crystal; space group; case; theory; remark; result; observed
WMoP2I2; Pmc21; +1% uniaxial strain along [001]; r2SCAN+rVV10; -; electronic density of states near the Fermi level (within about 0.4 eV) 0.550 states/eV per atom; -
monoclinic Cu2H2OS; Pm, #6; -0.8% biaxial strain in the (001) plane; MACE-MPA-0 (machine-learned potential); -; lowest optical-branch frequency at the BZ center (negative for an imaginary mode) 84.79 cm⁻¹; -
triclinic CuFeV4O12; P-1, #2; -1% uniaxial strain along [100]; LDA; -; average volume per atom 11.6 A^3/atom; -
WMoS4; -; 2D form, +1.5% uniaxial strain in its plane, at right angles to a shortest lattice vector, other dimensions held; LDA; -; theoretical minimum vertical band gap 1.637 eV; -
Ag2TaNbO6; Amm2; -; SevenNet-0 (machine-learned potential); without LO-TO splitting; highest optical phonon frequency at Γ 865 cm⁻¹; -
cubic Co3Cu2Si; P4332, #212; -; PBE; -; net magnetic moment μ 0.60 μ_B/atom; -
1T-PtSe2; P-3m1; -; rev-vdW-DF2; -; "electronic density of states near the Fermi level (within about 0.2 eV) 0.213 states/eV per atom; mean carrier speed at the Fermi energy 4.026 10⁵ m/s"; -
monoclinic P4S3Se3; Cm, #8; -1.2% biaxial strain in the (001) plane; PBE+D3(BJ); -; "lattice parameter a 12.64 Å; b lattice parameter 3.439 Å; c lattice constant 8.972 Å; density 3.893 g/cm3; mean NN distance 2.303 Å; d_min(Se–first shell) 2.323 Å"; -
cubic Pb4TeSe3; Pm-3m, #221; -3.6% uniaxial strain along [111]; r2SCAN; -; "elastic strain energy 6.053 meV per atom; uniaxial tensile stress (negative in compression) -1.633 GPa"; -
tetragonal magnesium zirconium trioxide (MgZrO3); P4mm, #99; -; LDA; doubtful: it relaxed to a cell whose proportions differ from the given one's by over 8%; ΔH_f -3.15 eV atom⁻¹; -
Na3AsSe4; P-421c; +0.75% biaxial strain in the (001) plane; PBEsol; -; "lattice parameter a 7.331 Å; c lattice constant 7.265 Å; density 3.910 g/cm3; mean NN distance 2.586 Å; d_min(Na–first shell) 2.980 Å; longest center-to-vertex distance in the Na coordination polyhedron 3.734 Å"; -
tetragonal Pb2TiSnO6; P4mm, #99; -; PBEsol; -; ΔH_f -1.94 eV atom⁻¹; -
Cd3Ga2SnO8; Cm; +1.2% biaxial strain in the (001) plane; r2SCAN+rVV10; doubtful; hole eff. mass (directional harmonic avg.) 2.293 m0; -
trigonal HfZrSe2Te2; P-3m1, #164; -1.5% biaxial strain in the (0001) plane; r2SCAN+D3(BJ); -; "electronic density of states near the Fermi level (within about 0.2 eV) 0.218 states/eV per atom; elastic strain energy 3.644 meV per atom; mean in-plane stress σ_∥ (positive = tensile) -1.506 GPa"; -
La4Ni3O8; I4/mmm; +2% biaxial strain in the (001) plane; revPBE; -; maximum local spin moment 0.650 Bohr magnetons; -
Cu2InAlS4; P-3m1; -; PBE; -; "density 3.895 g/cm3; mean NN distance 2.243 Å; lattice parameter a 3.744 Å; c lattice constant 13.95 Å; average S-site bond length (first coordination sphere) 2.350 Å"; -
orthorhombic K4Cl3Br; Pmmm, #47; -2.4% biaxial strain in the (010) plane; LAK; doubtful; hole eff. mass (directional harmonic avg.) 0.953 m0; -
YPt2SnP; P4/nmm; -; r2SCAN; -; ΔH_f -0.93 eV atom⁻¹; -
Ge11C; P3m1; +0.8% biaxial strain in the (0001) plane; PBEsol; -; average volume per atom 21.4 A^3/atom; -
rhombohedral gallium monophosphide (GaP); R-3m, #166; -0.8% biaxial strain in the (10-10) plane; LDA; -; "hole eff. mass (directional harmonic avg.) 0.219 m0; elastic strain energy 1.514 meV per atom; mean in-plane stress σ_∥ (positive = tensile) -1.515 GPa"; unstrained GaP (F-43m): hole mass = 0.67 m_e (300 K)
PbI4; P-43m; -; r2SCAN+D3(BJ); -; average volume per atom 44.9 A^3/atom; -
orthorhombic W3Mo2; Fmmm, #69; +2% biaxial strain in the (001) plane; PBE; -; average volume per atom 16.4 A^3/atom; -
monoclinic Ba2LaTaO6; C2/m, #12; +1% biaxial strain in the (001) plane; HSE06@PBE; -; theoretical minimum vertical band gap 5.547 eV; -
monoclinic NbTiGa6; C2/m, #12; -; PBEsol; -; electronic density of states near the Fermi level (within about 0.2 eV) 0.270 states/eV per atom; -
monoclinic Sc2InGaAl2N6; C2, #5; C2 order with 71% unlike pairs; PBEsol; -; theoretical E_gap 1.73 eV; -
ScTeCl; -; sheet, +2% uniaxial strain along a shortest lattice vector, other dimensions held; PBEsol; -; theoretical minimum vertical band gap 2.085 eV; -
orthorhombic Pd4PbSi; Pmmn, #59; -; r2SCAN; doubtful: it includes the strain energy of another functional's geometry; ΔH_f -0.37 eV atom⁻¹; -
tetragonal InAuSb2; P-4m2, #115; -; PBEsol; -; bulk modulus 52 GPa; -
monoclinic Hf3ZrTi2N6; Pm, #6; +1.5% biaxial strain in the (001) plane; PBE; -; "electronic density of states near the Fermi level (within about 0.4 eV) 0.375 states/eV per atom; elastic strain energy 6.764 meV per atom; mean in-plane stress σ_∥ (positive = tensile) 6.445 GPa"; -
LiSn2C4; Amm2; -; PBE; -; "density 4.427 g/cm3; mean NN distance 1.804 Å; lattice parameter a 3.409 Å; b lattice parameter 5.219 Å; c lattice constant 12.33 Å; average Sn-site bond length (4 nearest neighbors) 2.695 Å"; -
monoclinic Al3PAs2; Cc, #9; -; HSE06@PBE; -; theoretical E_gap 2.14 eV; -
Ga3AlSb4; Cm; Cm order with 46% unlike pairs; PBE+D3(BJ); -; average volume per atom 29.4 A^3/atom; -